According to WC, TaAsTe (#129) (remark: doubtful: it includes the strain energy of another functional's geometry) has an E<sub>f</sub> of -0.12 eV/atom. At the LDA level, CrPt<sub>6</sub>Pb intermetallic (#123) shows a density of states within about 0.2 eV of the Fermi energy of 1.112 states/eV per atom, a degree of spin polarisation around E<sub>F</sub> of 57.74 %, a maximum local spin moment of 2.421 μ_B, an E<sub>MCA</sub> (positive: easy axis, negative: easy plane) of 0.387 meV per atom, a volumetric magnetocrystalline anisotropy K<sub>mc</sub> (positive for easy axis, negative for easy plane) of 3.965 MJ/m³ and an element-resolved orbital moment for the most magnetic element of 0.221 μ_B. At the r²SCAN level, MnC18N5H16O4 (P-1) (+4.5% uniaxial strain along [001]) shows a calculated VBM–CBM gap of 1.30 eV. At the r2SCANh level, Mg4Sn3S7 (Imm2) (at 1.5 GPa) shows a calculated VBM–CBM gap of 0.67 eV. According to HSE06, Au<sub>2</sub>InBi intermetallic (#123) has an E<sub>f</sub> of -0.03 eV/atom. At the GGA-PBEsol level, Mo2Fe3Al (P4/mmm) shows an E<sub>f</sub> of -0.08 eV/atom. At the GGA-PBEsol level, WCu<sub>3</sub> intermetallic (#71) shows a Debye temperature Θ<sub>D</sub> from the average sound velocity of 279.8 K. At the mBEEF level, Ruddlesden–Popper Sr<sub>4</sub>V<sub>3</sub>O<sub>10</sub> (remark: not the ground state) shows a calculated VBM–CBM gap of 0.00 eV. At the LDA level, the barium platinum germanide BaPt<sub>2</sub>Ge (#194) shows a density of states within about 0.2 eV of the Fermi energy of 0.495 states/eV per atom. According to r2SCAN+D3(BJ), Ba2N (R-3m) has a minimum optical phonon frequency ω<sub>min</sub> at the Γ point (imaginary modes negative) of 61.76 cm⁻¹. At the r²SCAN level, the magnesium indium tin phosphide MgInSnP (#99) shows a density of states within about 0.2 eV of the Fermi energy of 0.320 states/eV per atom and a Fermi-surface average of v<sub>F</sub> of 6.622 10⁵ m/s. At the r2SCAN+D3(BJ) level, BiSF (#186) shows a bulk modulus B of 59 GPa. According to r²SCAN, AgCu2In4 (R-3m) has an E<sub>f</sub> of -0.03 eV/atom. At the SCAN level, LiHfPd<sub>2</sub> intermetallic (#225) (keeping the MgHfPd<sub>2</sub> lattice) shows a density of states within about 0.2 eV of the Fermi energy of 0.561 states/eV per atom and a Fermi-surface average of v<sub>F</sub> of 6.416 10⁵ m/s. At the WC level, Al<sub>2</sub>PSb (#40) (remark: doubtful: it includes the strain energy of another functional's geometry) shows an E<sub>f</sub> of -0.32 eV/atom. According to r²SCAN, RbBaTeF (#129) has an E<sub>f</sub> of -2.42 eV/atom. According to GGA-PBEsol, Sc<sub>2</sub>FeCo<sub>3</sub> intermetallic (#166) (biaxially strained by +1.6% in the (0001) plane) has a unit-cell edge length a of 4.952 angstrom, a theoretical density of 6.686 g cm⁻³, an average nearest-neighbor distance of 2.490 angstrom, a minimum distance from Fe to its nearest neighbors of 2.366 angstrom and a first-shell Fe bond distance (max.) of 2.366 angstrom. At the PET-OMAD-S (machine-learned potential) level, Ba<sub>4</sub>AlInSn<sub>2</sub>P<sub>2</sub> (#6) shows a bulk modulus B of 23 GPa. At the HSE03 level, the manganese cobalt germanide Mn<sub>2</sub>CoGe (#123) (remark: doubtful: it relaxed to a cell whose proportions differ from the given one's by over 8%; without LO-TO splitting) shows an ω<sub>max</sub>(Γ) of 246 cm⁻¹. At the GGA-PBEsol level, Ag<sub>3</sub>Cu<sub>2</sub>NiSn<sub>2</sub> intermetallic (#160) (under 16 GPa pressure) shows a volume of 14.3 Å³/atom. According to MACE-MPA-0 (machine-learned potential), ZnSiBiSb (#24) has a bulk modulus B of 47 GPa. According to PET-OMat-S (machine-learned potential), RuNiAl<sub>2</sub> intermetallic (#123) (biaxially strained by +1% in the (100) plane) has a ΔE vs. the undeformed cell of 2.763 meV per atom and an avg. in-plane stress (+ = tension) of 3.406 GPa. According to r²SCAN, Ge3Si2C (P3m1) (-2% biaxial strain in the (10-10) plane) has a lattice parameter c of 18.12 angstrom, a theoretical density of 4.477 g cm⁻³, an average nearest-neighbor distance of 2.165 angstrom, a minimum distance from Ge to its nearest neighbors of 1.999 angstrom, a first-shell Ge bond distance (max.) of 2.411 angstrom and an out-of-plane strain ε<sub>⊥</sub> for the (10-10) orientation of 1.187 %. At the PET-MAD-S 1.6 (machine-learned potential) level, YZr2Rh4Zn (R-3m) shows a volume of 17.1 Å³/atom.